First-principles data

At the MACE-MPA-0 (machine-learned potential) level, TiPbCSn (space group #25) shows a softest optical mode frequency at q = 0 (negative if unstable) of 37.82 cm-1.
According to GGA-PBE, tetragonal BaTiO3 (space group P4mm) (+1.5% biaxial strain in the (001) plane) has a softest optical mode frequency at q = 0 (negative if unstable) of -220.2 cm-1, an average electronic part of the relative permittivity of 6.007, a directionally averaged long-wavelength refractive index of 2.451 and a ne − no of -0.195. In the lab, unstrained BaTiO3 (P4mm) shows an electronic permittivity of 5.8 (square of refractive index) and a size of the birefringence of 0.064 (single crystal, at 600 nm). In the lab, unstrained BaTiO3 (perovskite, P4mm) shows a refractive index of 2.4.
According to GGA-PBE, PdRu (space group #123) has a softest optical mode frequency at q = 0 (negative if unstable) of 154.6 cm-1.
At the GGA-PBEsol level, CuLiIBr (space group #156) shows a softest optical mode frequency at q = 0 (negative if unstable) of 37.96 cm-1 and an average electronic part of the relative permittivity of 4.455.
According to GGA-PBEsol, TiSiO4 (space group #5) has a softest optical mode frequency at q = 0 (negative if unstable) of -37.72 cm-1.
According to r²SCAN, IrRu (space group #123) has a softest optical mode frequency at q = 0 (negative if unstable) of 151.0 cm-1.
At the PET-OMAD-S (machine-learned potential) level, W2GeSiO8 (space group #47) shows a softest optical mode frequency at q = 0 (negative if unstable) of -139.5 cm-1.
According to rVV10, Ge3S4Se2 (space group #164) has a softest optical mode frequency at q = 0 (negative if unstable) of 21.60 cm-1.
At the PET-OMat-S (machine-learned potential) level, WO3 (space group P4/nmm) (-1.5% biaxial strain in the (001) plane) shows a softest optical mode frequency at q = 0 (negative if unstable) of -111.0 cm-1.
According to GGA-PBEsol, Li3PS4 (space group #121) (under 5 GPa pressure) has a softest optical mode frequency at q = 0 (negative if unstable) of 75.10 cm-1.
At the GGA-PBE level, WTa (space group #65) (under biaxial strain of -3.6% in the (100) plane, other dimensions fixed) shows a softest optical mode frequency at q = 0 (negative if unstable) of 152.5 cm-1.
According to WC, SiSn (space group #51) (under uniaxial strain of -3% in the [010] direction) (remark: doubtful: the k-mesh, or the interpolation on it, may be too coarse) has a softest optical mode frequency at q = 0 (negative if unstable) of -36.25 cm-1.
At the optB88-vdW level, Cd3Y (space group #225) (under 1 GPa pressure) shows a softest optical mode frequency at q = 0 (negative if unstable) of 99.79 cm-1.
According to MACE-MPA-0+D3(BJ) (machine-learned potential), Al7As4Sb3 (space group #160) has a softest optical mode frequency at q = 0 (negative if unstable) of 31.66 cm-1.
According to LDA, SnNiZr half-Heusler (+1% equibiaxial strain in (001)) has a softest optical mode frequency at q = 0 (negative if unstable) of 195.2 cm-1.
At the PET-MAD-S 1.6+D3(BJ) (machine-learned potential) level, Al2Sc3Y2N7 (space group #44) shows a softest optical mode frequency at q = 0 (negative if unstable) of -220.0 cm-1.
According to PET-MAD-S 1.6 (machine-learned potential), GaBSb2 (space group P3m1) has a softest optical mode frequency at q = 0 (negative if unstable) of 62.38 cm-1.
According to rigid-ion Morse (force field), SnTiSrBaO6 (space group #25) (remark: doubtful) has a softest optical mode frequency at q = 0 (negative if unstable) of 102.3 cm-1.
According to MACE-MPA-0 (machine-learned potential), CuRuCo2 (space group #187) has a softest optical mode frequency at q = 0 (negative if unstable) of 91.72 cm-1.
According to SevenNet-0 (machine-learned potential), Ti3TaO8 (space group #21) has a softest optical mode frequency at q = 0 (negative if unstable) of 91.13 cm-1.
At the MACE-MPA-0 (machine-learned potential) level, ScInO2 (space group #194) shows a softest optical mode frequency at q = 0 (negative if unstable) of 28.62 cm-1.
At the GGA-PBEsol level, Si3As4 (space group #159) shows a softest optical mode frequency at q = 0 (negative if unstable) of 50.80 cm-1.
At the LDA level, Ir2Si (space group #194) (under 10 GPa pressure) shows a softest optical mode frequency at q = 0 (negative if unstable) of -127.8 cm-1.
At the EAM (force field) level, hexagonal close-packed Ti (under uniaxial strain of +1.5% in the [0001] direction) shows a softest optical mode frequency at q = 0 (negative if unstable) of 140.9 cm-1.
At the MACE-MPA-0 (machine-learned potential) level, L12 Pd3Sc (space group #221) shows a softest optical mode frequency at q = 0 (negative if unstable) of 124.2 cm-1.
At the GGA-PBEsol level, CuBeN (space group P21/c) shows a softest optical mode frequency at q = 0 (negative if unstable) of 73.75 cm-1.
According to GGA-PBEsol, PtRbCsCl6 (space group #216) (under 2 GPa pressure) has a softest optical mode frequency at q = 0 (negative if unstable) of 62.88 cm-1.
According to PET-OMAD-S (machine-learned potential), HgAgSbS3 (space group #9) has a softest optical mode frequency at q = 0 (negative if unstable) of 20.77 cm-1.
According to MACE-MPA-0 (machine-learned potential), HfSiGe2 (space group #156) has a softest optical mode frequency at q = 0 (negative if unstable) of -54.50 cm-1.
At the BLYP level, wurtzite AlN (space group P63mc) (+2% uniaxial strain along [0001]) shows a softest optical mode frequency at q = 0 (negative if unstable) of 241.1 cm-1, an average electronic part of the relative permittivity of 4.417, a directionally averaged long-wavelength refractive index of 2.102 and a ne − no of 0.058. In the lab, unstrained AlN (P63mc) shows an electronic permittivity of 4.6. In the lab, unstrained AlN (wurtzite, P63mc) shows a refractive index of 2.2 (300 K).
According to GGA-PBE, delta-TiH2 (space group #225) (-1.5% equibiaxial strain in (110)) has a softest optical mode frequency at q = 0 (negative if unstable) of 1035 cm-1.
At the MACE-MPA-0 (machine-learned potential) level, ZnAg2O4 (space group #141) (in the Cu2ZnO4 lattice) shows a softest optical mode frequency at q = 0 (negative if unstable) of 22.60 cm-1.